Simulation summary

kesterite Ag$_2$ZnSnTe$_4$ was studied in r2SCAN, where its RMS displacement per Cartesian direction of Zn atoms at 0 K equals 5.2 pm, its RMS displacement per Cartesian direction of Zn atoms at 300 K equals 14.3 pm, its RMS displacement per Cartesian direction of Ag atoms at 0 K equals 5.4 pm, its RMS displacement per Cartesian direction of Ag atoms at 300 K equals 17.6 pm, its RMS displacement per Cartesian direction of Sn atoms at 0 K equals 4.1 pm and its RMS displacement per Cartesian direction of Sn atoms at 300 K equals 11.9 pm.
high-temperature clinoenstatite (MgSiO3) in C2/c was studied in r2SCAN, where its RMS displacement per Cartesian direction of O atoms at 0 K equals 5.4 pm, its RMS displacement per Cartesian direction of O atoms at 300 K equals 7.9 pm, its RMS displacement per Cartesian direction of Mg atoms at 0 K equals 5.0 pm, its RMS displacement per Cartesian direction of Mg atoms at 300 K equals 7.4 pm, its RMS displacement per Cartesian direction of Si atoms at 0 K equals 4.0 pm and its RMS displacement per Cartesian direction of Si atoms at 300 K equals 6.2 pm.
Within r2SCAN, ordered Mg$_{0.25}$Cd$_{0.75}$Te in Amm2 is found to have an RMS displacement per Cartesian direction of Mg atoms at 0 K of 6.4 pm, an RMS displacement per Cartesian direction of Mg atoms at 300 K of 14.3 pm, an RMS displacement per Cartesian direction of Cd atoms at 0 K of 4.9 pm, an RMS displacement per Cartesian direction of Cd atoms at 300 K of 15.4 pm, an RMS displacement per Cartesian direction of Te atoms at 0 K of 4.3 pm and an RMS displacement per Cartesian direction of Te atoms at 300 K of 13.2 pm.
ordered Hg$_{0.5}$Zn$_{0.5}$Se in Pmn2$_1$ was studied in r2SCAN, where its RMS displacement per Cartesian direction of Zn atoms at 0 K equals 5.0 pm, its RMS displacement per Cartesian direction of Zn atoms at 300 K equals 13.0 pm, its RMS displacement per Cartesian direction of Se atoms at 0 K equals 4.5 pm, its RMS displacement per Cartesian direction of Se atoms at 300 K equals 12.9 pm, its RMS displacement per Cartesian direction of Hg atoms at 0 K equals 4.9 pm and its RMS displacement per Cartesian direction of Hg atoms at 300 K equals 19.4 pm.
Within r2SCAN, zinc blende BeSe in F$\bar{4}$3m is found to have an RMS displacement per Cartesian direction of Be atoms at 0 K of 6.7 pm, an RMS displacement per Cartesian direction of Be atoms at 300 K of 9.2 pm, an RMS displacement per Cartesian direction of Se atoms at 0 K of 3.9 pm and an RMS displacement per Cartesian direction of Se atoms at 300 K of 7.6 pm.
Within r2SCAN, ordered Ba$_{0.5}$Ca$_{0.5}$Ga$_2$O$_4$ in Imm2 is found to have an RMS displacement per Cartesian direction of Ba atoms at 0 K of 4.0 pm and an RMS displacement per Cartesian direction of Ba atoms at 300 K of 10.0 pm.
ordered In$_{0.75}$Al$_{0.25}$Sb in I$\bar{4}$2m was studied in r2SCAN, where its RMS displacement per Cartesian direction of Al atoms at 0 K equals 5.5 pm, its RMS displacement per Cartesian direction of Al atoms at 300 K equals 11.3 pm, its RMS displacement per Cartesian direction of In atoms at 0 K equals 4.3 pm, its RMS displacement per Cartesian direction of In atoms at 300 K equals 12.2 pm, its RMS displacement per Cartesian direction of Sb atoms at 0 K equals 4.0 pm and its RMS displacement per Cartesian direction of Sb atoms at 300 K equals 11.0 pm.
Within r2SCAN, Cd$_2$SiAs$_4$ in Pnma is found to have an RMS displacement per Cartesian direction of Si atoms at 0 K of 5.0 pm, an RMS displacement per Cartesian direction of Si atoms at 300 K of 9.9 pm, an RMS displacement per Cartesian direction of As atoms at 0 K of 4.3 pm, an RMS displacement per Cartesian direction of As atoms at 300 K of 10.3 pm, an RMS displacement per Cartesian direction of Cd atoms at 0 K of 4.7 pm and an RMS displacement per Cartesian direction of Cd atoms at 300 K of 13.1 pm.
Within r2SCAN, KHoS$_2$ in R$\bar{3}$m is found to have an RMS displacement per Cartesian direction of S atoms at 0 K of 5.1 pm, an RMS displacement per Cartesian direction of S atoms at 300 K of 9.1 pm, an RMS displacement per Cartesian direction of K atoms at 0 K of 5.9 pm, an RMS displacement per Cartesian direction of K atoms at 300 K of 11.8 pm, an RMS displacement per Cartesian direction of Ho atoms at 0 K of 3.4 pm and an RMS displacement per Cartesian direction of Ho atoms at 300 K of 8.6 pm.
Within r2SCAN, GaAlO3 in R32 is found to have an RMS displacement per Cartesian direction of O atoms at 0 K of 4.8 pm, an RMS displacement per Cartesian direction of O atoms at 300 K of 6.0 pm, an RMS displacement per Cartesian direction of Al atoms at 0 K of 4.2 pm, an RMS displacement per Cartesian direction of Al atoms at 300 K of 5.6 pm, an RMS displacement per Cartesian direction of Ga atoms at 0 K of 3.4 pm and an RMS displacement per Cartesian direction of Ga atoms at 300 K of 5.6 pm.
Within r2SCAN, ordered Ba$_{0.25}$Sr$_{0.75}$TiO$_3$ in I4mm is found to have an RMS displacement per Cartesian direction of Ba atoms at 0 K of 3.2 pm and an RMS displacement per Cartesian direction of Ba atoms at 300 K of 6.7 pm.
Within r2SCAN, IrSb$_2$ in P2$_1$/c is found to have an RMS displacement per Cartesian direction of Sb atoms at 0 K of 3.2 pm, an RMS displacement per Cartesian direction of Sb atoms at 300 K of 6.4 pm, an RMS displacement per Cartesian direction of Ir atoms at 0 K of 2.7 pm and an RMS displacement per Cartesian direction of Ir atoms at 300 K of 5.7 pm.
Within r2SCAN, TeSe in P1 is found to have an RMS displacement per Cartesian direction of Se atoms at 0 K of 5.0 pm, an RMS displacement per Cartesian direction of Se atoms at 300 K of 13.7 pm, an RMS displacement per Cartesian direction of Te atoms at 0 K of 4.4 pm and an RMS displacement per Cartesian direction of Te atoms at 300 K of 12.9 pm.
Sb$_2$AsS$_2$ in C2/m was studied in r2SCAN, where its RMS displacement per Cartesian direction of S atoms at 0 K equals 5.5 pm, its RMS displacement per Cartesian direction of S atoms at 300 K equals 11.2 pm, its RMS displacement per Cartesian direction of As atoms at 0 K equals 4.4 pm, its RMS displacement per Cartesian direction of As atoms at 300 K equals 10.7 pm, its RMS displacement per Cartesian direction of Sb atoms at 0 K equals 4.4 pm and its RMS displacement per Cartesian direction of Sb atoms at 300 K equals 12.8 pm.
ordered Mg$_{0.5}$Zn$_{0.5}$O in Pna2$_1$ was studied in r2SCAN, where its RMS displacement per Cartesian direction of O atoms at 0 K equals 5.4 pm, its RMS displacement per Cartesian direction of O atoms at 300 K equals 7.8 pm, its RMS displacement per Cartesian direction of Mg atoms at 0 K equals 5.0 pm, its RMS displacement per Cartesian direction of Mg atoms at 300 K equals 7.8 pm, its RMS displacement per Cartesian direction of Zn atoms at 0 K equals 4.2 pm and its RMS displacement per Cartesian direction of Zn atoms at 300 K equals 8.0 pm.
YAlO3 in Pnma was studied in r2SCAN, where its RMS displacement per Cartesian direction of O atoms at 0 K equals 5.1 pm, its RMS displacement per Cartesian direction of O atoms at 300 K equals 6.6 pm, its RMS displacement per Cartesian direction of Al atoms at 0 K equals 4.1 pm, its RMS displacement per Cartesian direction of Al atoms at 300 K equals 5.5 pm, its RMS displacement per Cartesian direction of Y atoms at 0 K equals 3.4 pm and its RMS displacement per Cartesian direction of Y atoms at 300 K equals 6.1 pm.
Within r2SCAN, Ca2ZnN2 in I4/mmm is found to have an RMS displacement per Cartesian direction of N atoms at 0 K of 6.0 pm, an RMS displacement per Cartesian direction of N atoms at 300 K of 8.7 pm, an RMS displacement per Cartesian direction of Ca atoms at 0 K of 4.7 pm, an RMS displacement per Cartesian direction of Ca atoms at 300 K of 8.1 pm, an RMS displacement per Cartesian direction of Zn atoms at 0 K of 4.4 pm and an RMS displacement per Cartesian direction of Zn atoms at 300 K of 8.6 pm.
AgCdGaTe$_3$ in Cm was studied in r2SCAN, where its RMS displacement per Cartesian direction of Te atoms at 0 K equals 4.3 pm and its RMS displacement per Cartesian direction of Te atoms at 300 K equals 13.6 pm.
Within r2SCAN, ordered BaZr$_{0.75}$Ti$_{0.25}$O$_3$ in I4mm is found to have an RMS displacement per Cartesian direction of O atoms at 0 K of 6.2 pm, an RMS displacement per Cartesian direction of O atoms at 300 K of 9.4 pm, an RMS displacement per Cartesian direction of Ti atoms at 0 K of 4.2 pm, an RMS displacement per Cartesian direction of Ti atoms at 300 K of 7.8 pm, an RMS displacement per Cartesian direction of Zr atoms at 0 K of 3.2 pm and an RMS displacement per Cartesian direction of Zr atoms at 300 K of 5.9 pm.
ordered In$_{0.25}$Al$_{0.75}$N in Cm was studied in r2SCAN, where its RMS displacement per Cartesian direction of N atoms at 0 K equals 4.9 pm, its RMS displacement per Cartesian direction of N atoms at 300 K equals 6.3 pm, its RMS displacement per Cartesian direction of Al atoms at 0 K equals 4.3 pm, its RMS displacement per Cartesian direction of Al atoms at 300 K equals 5.9 pm, its RMS displacement per Cartesian direction of In atoms at 0 K equals 3.2 pm and its RMS displacement per Cartesian direction of In atoms at 300 K equals 6.2 pm.
Within r2SCAN, RaGaSiH in P3m1 is found to have an RMS displacement per Cartesian direction of H atoms at 0 K of 13.3 pm, an RMS displacement per Cartesian direction of H atoms at 300 K of 15.2 pm, an RMS displacement per Cartesian direction of Si atoms at 0 K of 5.4 pm, an RMS displacement per Cartesian direction of Si atoms at 300 K of 9.5 pm, an RMS displacement per Cartesian direction of Ga atoms at 0 K of 4.4 pm and an RMS displacement per Cartesian direction of Ga atoms at 300 K of 9.2 pm.
Within r2SCAN, hexagonal CdTe is found to have an RMS displacement per Cartesian direction of Cd atoms at 0 K of 4.9 pm, an RMS displacement per Cartesian direction of Cd atoms at 300 K of 16.0 pm, an RMS displacement per Cartesian direction of Te atoms at 0 K of 4.3 pm and an RMS displacement per Cartesian direction of Te atoms at 300 K of 13.9 pm.
CoSbS in Pbca was studied in r2SCAN, where its RMS displacement per Cartesian direction of S atoms at 0 K equals 4.5 pm, its RMS displacement per Cartesian direction of S atoms at 300 K equals 6.7 pm, its RMS displacement per Cartesian direction of Co atoms at 0 K equals 3.7 pm, its RMS displacement per Cartesian direction of Co atoms at 300 K equals 6.2 pm, its RMS displacement per Cartesian direction of Sb atoms at 0 K equals 3.2 pm and its RMS displacement per Cartesian direction of Sb atoms at 300 K equals 6.3 pm.
BaPd$_2$S$_4$ in P2$_1$/m was studied in r2SCAN, where its RMS displacement per Cartesian direction of S atoms at 0 K equals 5.2 pm, its RMS displacement per Cartesian direction of S atoms at 300 K equals 10.3 pm, its RMS displacement per Cartesian direction of Pd atoms at 0 K equals 3.8 pm, its RMS displacement per Cartesian direction of Pd atoms at 300 K equals 9.4 pm, its RMS displacement per Cartesian direction of Ba atoms at 0 K equals 4.3 pm and its RMS displacement per Cartesian direction of Ba atoms at 300 K equals 11.9 pm.
BS$_2$ in P2$_1$/c was studied in r2SCAN, where its RMS displacement per Cartesian direction of B atoms at 0 K equals 6.5 pm, its RMS displacement per Cartesian direction of B atoms at 300 K equals 13.6 pm, its RMS displacement per Cartesian direction of S atoms at 0 K equals 6.2 pm and its RMS displacement per Cartesian direction of S atoms at 300 K equals 15.3 pm.
orthorhombic BeSiN2 in Pna21 was studied in r2SCAN, where its RMS displacement per Cartesian direction of Be atoms at 0 K equals 5.8 pm, its RMS displacement per Cartesian direction of Be atoms at 300 K equals 6.5 pm, its RMS displacement per Cartesian direction of N atoms at 0 K equals 4.6 pm, its RMS displacement per Cartesian direction of N atoms at 300 K equals 5.3 pm, its RMS displacement per Cartesian direction of Si atoms at 0 K equals 3.7 pm and its RMS displacement per Cartesian direction of Si atoms at 300 K equals 4.7 pm.
BaSe$_2$ in C2/c was studied in r2SCAN, where its RMS displacement per Cartesian direction of Se atoms at 0 K equals 5.0 pm, its RMS displacement per Cartesian direction of Se atoms at 300 K equals 13.4 pm, its RMS displacement per Cartesian direction of Ba atoms at 0 K equals 4.2 pm and its RMS displacement per Cartesian direction of Ba atoms at 300 K equals 12.5 pm.
Within r2SCAN, W3MoS8 in P-6m2 is found to have an RMS displacement per Cartesian direction of S atoms at 0 K of 4.3 pm, an RMS displacement per Cartesian direction of S atoms at 300 K of 7.2 pm, an RMS displacement per Cartesian direction of Mo atoms at 0 K of 3.1 pm, an RMS displacement per Cartesian direction of Mo atoms at 300 K of 6.3 pm, an RMS displacement per Cartesian direction of W atoms at 0 K of 2.7 pm and an RMS displacement per Cartesian direction of W atoms at 300 K of 6.1 pm.
2H-GaS was studied in r2SCAN, where its RMS displacement per Cartesian direction of S atoms at 0 K equals 5.0 pm, its RMS displacement per Cartesian direction of S atoms at 300 K equals 9.8 pm, its RMS displacement per Cartesian direction of Ga atoms at 0 K equals 4.4 pm and its RMS displacement per Cartesian direction of Ga atoms at 300 K equals 10.0 pm.
Within r2SCAN, hexagonal perovskite Ba$_5$Nb$_4$O$_{15}$ is found to have an RMS displacement per Cartesian direction of O atoms at 0 K of 6.0 pm, an RMS displacement per Cartesian direction of O atoms at 300 K of 9.1 pm, an RMS displacement per Cartesian direction of Nb atoms at 0 K of 3.2 pm, an RMS displacement per Cartesian direction of Nb atoms at 300 K of 6.1 pm, an RMS displacement per Cartesian direction of Ba atoms at 0 K of 3.6 pm and an RMS displacement per Cartesian direction of Ba atoms at 300 K of 8.2 pm.
Within r2SCAN, CeHf$_3$O$_8$ in P1 is found to have an RMS displacement per Cartesian direction of O atoms at 0 K of 5.4 pm, an RMS displacement per Cartesian direction of O atoms at 300 K of 7.4 pm, an RMS displacement per Cartesian direction of Ce atoms at 0 K of 2.9 pm, an RMS displacement per Cartesian direction of Ce atoms at 300 K of 5.8 pm, an RMS displacement per Cartesian direction of Hf atoms at 0 K of 2.7 pm and an RMS displacement per Cartesian direction of Hf atoms at 300 K of 5.5 pm.
AgCd$_2$GaSe$_2$S$_2$ in Cm was studied in r2SCAN, where its RMS displacement per Cartesian direction of Ag atoms at 0 K equals 5.8 pm, its RMS displacement per Cartesian direction of Ag atoms at 300 K equals 19.9 pm, its RMS displacement per Cartesian direction of Cd atoms at 0 K equals 5.0 pm and its RMS displacement per Cartesian direction of Cd atoms at 300 K equals 16.4 pm.